DFT results

r2SCAN+rVV10 run on rhombohedral tungsten(IV) telluride (space group R3m, #160), -1.5% biaxial strain parallel to (0001) finished: cell volume per atom = 26 Å³ per atom
DFT (LDA) run on Mg2ZrZn6 (space group P6/mmm) finished: cell volume per atom = 16 Å³ per atom